| Compound | Space group | Theory | Remark | Result |
|---|---|---|---|---|
| KGdMgTe3 | Cmcm | r2SCAN+rVV10 | - | distance to the convex hull 30 meV per atom; cohesive energy 3.83 eV per atom; mass per unit volume 4.87 g/cm³; heat of formation with spin-orbit effects included -1.398 eV per atom |
| orthorhombic ordered YAlSn$_{0.5}$Si$_{0.5}$ | Amm2 | DFT (r2SCAN) | - | mean atoms-in-molecules (AIM) basin volume for Y 16.7 Å3; mean atoms-in-molecules (AIM) basin volume for Al 16.5 Å3; mean atoms-in-molecules (AIM) basin volume for Sn 33.3 Å3; mean atoms-in-molecules (AIM) basin volume for Si 30.0 Å3 |
| mullite-type Bi$_{2}$Ga$_{4}$O$_{9}$ | - | DFT (r2SCAN) | - | mean atoms-in-molecules (AIM) basin volume for Bi 20.9 Å3; mean atoms-in-molecules (AIM) basin volume for Ga 7.8 Å3; mean atoms-in-molecules (AIM) basin volume for O 13.6 Å3 |
| cubic Br$_{6}$Cs$_{2}$KYb | Fm$\bar{3}$m | r2SCAN+rVV10 | - | heat of formation -2.00 eV per atom |
| orthorhombic CeNpOP | Cmc2$_{1}$ | r2SCAN+rVV10 | - | N(E$_{F}$) including spin-orbit coupling 0.90 per eV per atom |
| CrMnSi2 | P21 | DFT (r2SCAN) | - | PDOS(E$_{F}$) of chromium 3d orbitals per eV per atom of Cr 0.33; PDOS(E$_{F}$) of manganese 3d orbitals per eV per atom of Mn 0.36; PDOS(E$_{F}$) of silicon 3p orbitals per eV per atom of Si 0.045 |
| trigonal Cl$_{6}$CsLiPt | P312 | r2SCAN+rVV10 | - | CBM effective mass 8.10 m_0 |
| tetragonal Al$_{4}$Ca$_{2}$SnZn$_{3}$ | P$\bar{4}$m2 | DFT (r2SCAN) | - | absorption cross section per unit volume of a small sphere in water from 400 to 700 nm 8.8 μm²/μm³; absorption cross section per unit volume of a small sphere in water from 700 to 1350 nm 5.3 μm²/μm³ |
| monoclinic LaPaRb$_{2}$S$_{4}$ | P2/m | r2SCAN+rVV10 | - | N(E$_{F}$) including spin-orbit coupling 0.50 per eV per atom |
| TlBaFe2Br8 | P1 | r2SCAN+U+rVV10 | - | thallium electric field gradient (V$_{zz}$) -5.63 ×10²¹ V/m²; asymmetry parameter of the electric field gradient at Tl 0.75; barium electric field gradient (V$_{zz}$) 4.97 ×10²¹ V/m²; asymmetry parameter of the electric field gradient at Ba 0.39; modulus of the barium nuclear quadrupole coupling e²Qq/h 28.4 MHz; max. NQR freq. (Ba) 14.5 MHz |
| HfZrRh | P4/nmm | DFT (r2SCAN) | - | average interband ε₂ between 800 and 2500 nm 36 |
| rhombohedral ordered Cd$_{0.5}$Zn$_{0.5}$Te$_{0.5}$Se$_{0.5}$ | R3m | r2SCAN+rVV10 | - | 5p orbital population per Te atom (occupied states) 5.1; normalized first moment of the occupied Te 5p projected density of states about the VBM -2.34 eV; 4p orbital population per Se atom (occupied states) 5.1; normalized first moment of the occupied Se 4p projected density of states about the VBM -3.17 eV |
| monoclinic La$_{2}$ScTe$_{4}$Y | P2/m | r2SCAN+rVV10 | - | average QTAIM charge of La 1.43 e; average QTAIM charge of Y 1.67 e; average QTAIM charge of Sc 1.54 e; average QTAIM charge of Te -1.52 e |
| monoclinic Al$_{13}$S$_{21}$Tl$_{3}$ | Cm | DFT (r2SCAN) | - | mean atoms-in-molecules (AIM) basin volume for Tl 33.9 Å3; mean atoms-in-molecules (AIM) basin volume for Al 5.2 Å3; mean atoms-in-molecules (AIM) basin volume for S 33.0 Å3 |
| orthorhombic CoErGe$_{2}$ | Cmcm | DFT (r2SCAN) | - | plasma energy 4.73 eV; √⟨v_F²⟩ 6.03 ×10⁵ m/s; interconnect figure of merit ρλ 13.6 ×10⁻¹⁶ Ω m²; minimum unscreened plasma frequency 2.64 eV; largest principal plasma frequency 5.88 eV; ρ$_{0λ}$ along the best axis 9.13 ×10⁻¹⁶ Ω m² |
| monoclinic Br$_{4}$CaEu | P2/m | r2SCAN+rVV10 | - | shortest Ca–Br distance 2.89 Å; shortest Eu–Br distance 3.00 Å |
| monoclinic Pt$_{4}$Rh$_{3}$Zn$_{2}$ | C2/m | DFT (r2SCAN) | - | plasma energy 2.89 eV; √⟨v_F²⟩ 2.15 ×10⁵ m/s; interconnect figure of merit ρλ 14.6 ×10⁻¹⁶ Ω m²; minimum unscreened plasma frequency 2.39 eV; largest principal plasma frequency 3.24 eV; ρ$_{0λ}$ along the best axis 12.2 ×10⁻¹⁶ Ω m² |
| monoclinic AuGaMg$_{3}$ | C2/m | DFT (r2SCAN) | - | ε″ (interband, 3 eV) 8.8; ε″ (interband, 5 eV) 2.9 |
| rhombohedral Li$_{4}$Se$_{8}$Sn$_{3}$ | R$\bar{3}$m | DFT (r2SCAN) | - | m$_{n}$* parallel to the (001) plane 0.46 m_0; c-axis electron effective mass 0.50 m_0 |
| Nd3Ir | Pnma | DFT (r2SCAN) | 4f levels left out | calculated energy gap including spin-orbit interaction 0.00 eV |
| Mg3Ta2O8 | Cmce | DFT (r2SCAN) | - | B/G 1.80; longitudinal wave speed c$_{L}$ 5.70 km s⁻¹; transverse sound velocity 3.22 km s⁻¹; average elastic wave velocity v$_{m}$ 3.58 km s⁻¹; θ$_{D}$ 466 K; κ$_{min}$ 1.3 W/(m·K) |
| orthorhombic CaCe$_{2}$Pb$_{3}$PdPt$_{2}$ | Amm2 | DFT (r2SCAN) | - | net spin moment 0.00 μ_B/atom |
| trigonal InNi$_{2}$Te$_{3}$ | P$\bar{3}$m1 | r2SCAN+rVV10 | - | heat of formation -0.27 eV per atom |
| CrMoSe2S2 | P-6m2 | r2SCAN+rVV10 | - | average QTAIM charge of Cr 1.11 e; average QTAIM charge of Mo 1.33 e; average QTAIM charge of Se -0.55 e; average QTAIM charge of S -0.67 e |